Computed values

A neutral As vacancy (VAs) (next to 6 Fe and 3 Ni) in FeNiAs in P31m (27 atoms/cell) was studied in r2SCAN (remark: not the ground state), where its density of states within about 0.4 eV of the Fermi level equals 0.595 states/eV per atom, its spin polarisation near the Fermi level equals -26.02 %, its net spin moment of the cell equals 26.57 μB and its largest spin moment on one atom equals 3.066 μB.